Simulation summary

We ran DFT (PBEsol) on the (110) surface of 3C-SiC (F-43m) (10.8 Å film, hydrogen-capped) and found that its valence band maximum below the vacuum level is 5.05 eV.

We ran r²SCAN+D3(BJ)-ATM on the monoclinic ordered Ga0.75Al0.25As0.5P0.5(010) surface (Cm, #8) (film thickness 9.8 Å) and found that its valence band maximum below the vacuum level is 5.46 eV.

We ran r2SCAN meta-GGA on the tetragonal GaLiO2(110) surface (P4/mmm, #123) (film thickness 6.4 Å) and found that its valence band maximum below the vacuum level is 5.87 eV.

When a 2D sheet of IIn2Sb is calculated with revTPSS (remark: doubtful), the valence band maximum below the vacuum level is 4.71 eV.

When the trigonal ordered Sn0.25Ge0.75(11-20) surface (P3m1, #156) (d_slab = 6.3 Å, hydrogen termination) is calculated with DFT (PBE), the valence band maximum below the vacuum level is 5.00 eV.

When a sheet of InGaSSe is calculated with r2SCAN meta-GGA (remark: doubtful), the valence band maximum below the vacuum level is 6.10 eV.

We ran DFT (PBE) on the rock salt PbS(110) surface (film thickness 4.2 Å) and found that its valence band maximum below the vacuum level is 4.64 eV. Experiment gives PbS (Fm-3m) an ionisation energy of 5 eV (photoemission threshold).

When a 2D sheet of rhombohedral InSbSe3 (R3m, #160) (1-layer-thick film) is calculated with PBE+D3(BJ) (remark: doubtful), the valence band maximum below the vacuum level is 5.31 eV.

We ran PBE+D3 on the wurtzite InSb(11-20) surface (film thickness 4.7 Å) and found that its valence band maximum below the vacuum level is 4.95 eV. When InSb (F-43m) is measured, the ionisation energy is 4.8 eV (photoemission threshold).

We ran DFT-LDA on a sheet of ZrPtS2Se2 (Pm) (2 layers) (remark: doubtful) and found that its valence band maximum below the vacuum level is 6.08 eV.

We ran r2SCAN meta-GGA on a thin film exposing the (10-10) face of GaN (≈14 Å thick, Ga → In substitution at the outermost Ga sites) and found that its valence band maximum below the vacuum level is 4.85 eV.

When a 2D sheet of rhombohedral IPZn2 (R3m, #160) (1-layer-thick film) is calculated with r²SCAN+D3(BJ) (remark: doubtful), the valence band maximum below the vacuum level is 4.05 eV.